Calculated properties

GFN1-xTB (tight binding) run on HgPb₄Te₅ in I4/mmm, biaxially strained by +2% in the (001) plane finished: strain-induced change in total energy = 18.96 meV/atom, mean biaxial stress (tension positive) = 4.916 GPa
r2SCAN run on Ge₄SSeSn₄Te₆ in P1̄, biaxially strained by +2.4% in the (001) plane finished: strain-induced change in total energy = 9.891 meV/atom, mean biaxial stress (tension positive) = 2.334 GPa
r2SCAN run on stannite-type Cu₂SiTe₄Zn, biaxially strained by +3% in the (110) plane finished: strain-induced change in total energy = 15.67 meV/atom, mean biaxial stress (tension positive) = 3.075 GPa
MACE-MPA-0+D3(BJ) (machine-learned potential) run on Ga4Se3S in Cm, +0.75% shear strain between [010] and [100] finished: strain-induced change in total energy = 0.050 meV/atom, shear stress τ = 0.087 GPa
PET-MAD-S 1.6 (machine-learned potential) run on B₂Ni₂Y in Fddd, under uniaxial strain of -1% in the [001] direction (remark: doubtful: it relaxed to a cell whose proportions differ from the given one's by over 8%) finished: strain-induced change in total energy = 0.034 meV/atom, uniaxial stress (+ tensile, − compressive) = -0.141 GPa
rVV10 run on GeF4 in C2/c, +2% biaxial strain in the (010) plane finished: strain-induced change in total energy = 0.845 meV/atom, mean biaxial stress (tension positive) = 0.449 GPa
HSEsol run on GaIn₇P₅Sb₃ in R3m, +1.5% biaxial strain in (0001), no Poisson relaxation finished: strain-induced change in total energy = 5.705 meV/atom, mean biaxial stress (tension positive) = 2.131 GPa
PET-MAD-S 1.6+D3(BJ) (machine-learned potential) run on Hf₃S₅Se in Cm, shear strain of +2.25% between the [010] and [100] directions finished: strain-induced change in total energy = 0.745 meV/atom, shear stress τ = 0.459 GPa
PET-OMAD-S (machine-learned potential) run on NbTe₄W, two-dimensional (2D) nanosheet, εyy = +2%, other strain components zero, y in-plane and ⊥ shortest lattice vector finished: strain-induced change in total energy = 2.793 meV/atom, uniaxial stress (tension positive) = 1.205 N/m
PBEsol run on Co₆Ru in C2/m, biaxially strained by +1% in the (100) plane (remark: doubtful) finished: strain-induced change in total energy = 2.189 meV/atom
r2SCAN+D3(BJ) run on C₂HgN₂Se₂ in P2₁/c, under uniaxial strain of -3% in the [010] direction finished: strain-induced change in total energy = 0.824 meV/atom, uniaxial stress (+ tensile, − compressive) = -0.435 GPa
MACE-MPA-0 (machine-learned potential) run on Al₄CuIr₅ in P4/mmm, biaxially strained by -0.5% in the (001) plane finished: strain-induced change in total energy = 0.740 meV/atom, mean biaxial stress (tension positive) = -1.746 GPa
LDA run on Li₃RbS₂ in C2/m, biaxially strained by +2.25% in the (100) plane finished: strain-induced change in total energy = 3.385 meV/atom, mean biaxial stress (tension positive) = 1.214 GPa
vdW-DF2 run on Pb₃Se₅Sn₂ in I4/mmm, biaxially strained by +1% in the (001) plane finished: strain-induced change in total energy = 1.970 meV/atom, mean biaxial stress (tension positive) = 0.981 GPa
r2SCAN run on In2GaAlSb4 in Amm2, -0.5% biaxial strain in the (001) plane finished: strain-induced change in total energy = 0.386 meV/atom, mean biaxial stress (tension positive) = -0.381 GPa
PET-MAD-S 1.6 (machine-learned potential) run on La₂MgO₆Ta in R3̄, biaxially strained by -2% in the (112̄0) plane finished: strain-induced change in total energy = 8.318 meV/atom, mean biaxial stress (tension positive) = -5.490 GPa